According to r2SCAN meta-GGA, cubic TiAuIn (space group F-43m) has an E_f of -0.39 eV atom⁻¹. According to DFT-LDA, monoclinic PbZnSn2Se4 (space group C2/m) has an E_f of -0.39 eV atom⁻¹. At the SCAN level, tetragonal PdPtNi2 (space group P4/mmm) (remark: doubtful: it includes the strain energy of another functional's geometry) shows an E_f of -0.09 eV atom⁻¹. According to HSE06 hybrid DFT, monoclinic Mg2Zn2HfSnO8 (space group C2/m) has an E_f of -2.36 eV atom⁻¹. According to r2SCAN+SOC, NbVPt3Zn (space group I4/mmm) has an E_f of -0.64 eV atom⁻¹. According to optB88-vdW, monoclinic magnesium metasilicate (space group C2/m) has an E_f of -3.01 eV atom⁻¹. When MgSiO3 (α1) is measured, the formation enthalpy is -1548.9 kJ/mol (298 K). According to MS-B86bl, trigonal Hf3SSe2Te3 (space group P3m1) (remark: doubtful: it includes the strain energy of another functional's geometry) has an E_f of -1.09 eV atom⁻¹. At the r2SCAN meta-GGA level, hexagonal Ti3Pt2CoAl3 (space group P-62m) shows an E_f of -0.82 eV atom⁻¹.